Simulation summary

With DFT (r2SCAN), we obtain for Tl2TcCl6 (space group Fm-3m) an a of 9.737 Å.
Calculations on Hf1 Ir2 Mn1 (space group Fm-3m) with DFT (r2SCAN) yield an a of 6.331 Å.
Calculations on ordered Ge1.5Si3.5C (space group Cm) with DFT (r2SCAN) yield an a of 12.10 Å, a b-axis length of 3.615 Å and a unit-cell parameter c of 10.33 Å.
Calculations on Zn substituting for In in LaScIn (space group P4/nmm) (1 in 8) with DFT (r2SCAN) yield an a of 4.827 Å, a unit-cell parameter c of 7.644 Å, an average bond length at the dopant site (9 nearest neighbors) of 3.175 Å and a relative variation of the volume per atom of -1.509 %.
With DFT (r2SCAN), we obtain for the Sn_As defect in As1 Cd1 Na1 (space group Pnma) (25% Sn substitution) (remark: doubtful: the k-mesh, or the interpolation on it, may be too coarse) an a of 7.696 Å, a b-axis length of 4.486 Å and a unit-cell parameter c of 8.225 Å.
With DFT (r2SCAN), we obtain for Rh2NiGa3 (space group P4/mmm) an a of 2.975 Å, a unit-cell parameter c of 8.824 Å, a density ρ of 10.07 g/cm3, a mean nearest-neighbor separation of 2.550 Å and a minimum nearest-neighbour distance of 2.506 Å.
With DFT (r2SCAN), we obtain for the Ga_Cd defect in Cd1 O1 (space group Fm-3m) (1 out of 16) an a of 4.690 Å, an average bond length at the dopant site (6 nearest neighbors) of 2.073 Å and a relative variation of the volume per atom of -1.014 %.
With DFT (r2SCAN), we obtain for Hf substituting for Sc in ScCoNiGa (space group F-43m) (1 in 8) an a of 6.001 Å, an average bond length at the dopant site (8 nearest neighbors) of 2.591 Å and a relative variation of the volume per atom of 0.310 %.
Calculations on the Eu_La defect in La2Zr2O7 pyrochlore (1 out of 8) with DFT (PBEsol) yield an a of 10.71 Å, an average bond length at the dopant site (8 nearest neighbors) of 2.500 Å and a relative variation of the volume per atom of -0.635 %.
With DFT (r2SCAN), we obtain for the Na_Si defect in sinoite (Si2N2O) (1 out of 12) an a of 9.009 Å, a b-axis length of 5.511 Å, a unit-cell parameter c of 4.863 Å, an average bond length at the dopant site (4 nearest neighbors) of 2.329 Å and a relative variation of the volume per atom of 1.615 %.
Calculations on ordered PtGe0.5Si0.5 (space group Pmma) with DFT (PBEsol) yield an a of 4.898 Å, a b-axis length of 4.902 Å and a unit-cell parameter c of 5.009 Å.
With DFT (r2SCAN), we obtain for the Zr_Ti defect (next to 6 N) in C3 N3 Si2 Ti8 (space group P-3m1) (4.17% Zr substitution) an a of 3.042 Å, a unit-cell parameter c of 22.64 Å, an average bond length at the dopant site (6 nearest neighbors) of 2.207 Å and a relative variation of the volume per atom of 1.207 %.